rev-vdW-DF2 gives cyclo-CH2CH2CH2CHCH adsorbed on Rh(100) a ΔE_ZPE,ads of -0.06 eV, a net QTAIM charge on the adsorbate of -0.15 e, an adsorption-induced work function change at a coverage of one adsorbate per 1.16 nm² of -0.70 eV and a highest-frequency harmonic mode of the adsorbate of 3003 cm^-1.